formula; space group; method; min. internuclear distance [angstrom]
Au₃Ag₆In₂; C2/m; r2SCAN; 2.850
ytterbium tantalate; P2/c; r2SCAN; 1.875
TlZnCl₃; C2/m; HSE06; 2.229
PtPd₃Ag₂; P2₁/m; r2SCAN; 2.769
Pb7S3Se4; C2/m; HSE06; 2.978
MgCd₄Se₂Te₃; Cm; HSE06; 2.577
Pb₂HgO₂Cl₂; C2/m; r2SCAN; 2.057
copper antimony disulfide; C2/c; PBEsol; 2.280